First-principles data

Crystal; Symmetry; System; Method; Volume [Å³/atom]
CrB-type yttrium monosilicide; Cmcm, #63; +0.8% axial strain in the [100] direction; DFT (LDA); 20.7